With r2SCAN+rVV10, we obtain for LaYRu6B4 (P6/mmm) (remark: doubtful: it includes the strain energy of another functional's geometry) an YRu₃B₂–LaRu₃B₂ mixing energy (P6/mmm endmembers as reference) of 11.31 meV per atom.